DFT results

rev-vdW-DF2 predicts that tetragonal Pd3Te (I-4) (remark: doubtful: it includes the strain energy of another functional's geometry) has a formation energy from the elements of -0.20 eV/atom.
HLE17 predicts that the Sn_i^{0} defect in monoclinic SnGe4O9 (C2) (supercell of 28 atoms) has a calculated maximum gap around the Fermi energy of 1.663 eV and a calculated HOMO-LUMO energy gap ΔE_HL of 0.068 eV.
rVV10 predicts that rhombohedral Co3NiO8 (R-3m) (remark: without LO-TO splitting) has a highest-frequency Γ mode without LO–TO splitting of 569 1/cm.
r²SCAN predicts that the Cu_Fe defect (next to 4 Al and 10 Fe) in tetragonal triiron aluminide (Fe3Al) (P4/mmm) (site fraction 1/24) has a substitution energy of 0.30 eV.